Simulation summary

An O atom (in BrHOSb; bonded to H and Sb; accepting an H bond from O, donating an H bond to O) of the adsorbed product of the step O-SbBr2* + H2O → O-SbBr(OH)* + HBr (earlier: SbBr3 binds at O-H and loses Br as HBr) on α-cristobalite SiO2(101) surface with 4.9 single silanol groups per nm² (at a coverage of 0.61/nm²) was studied in r2SCAN ΔSCF on r2SCAN+rVV10 geometries (remark: its lab check passed, but had no case like this; the product may have lower forms), where its O 1s initial-state shift vs. the substrate line equals 0.26 eV.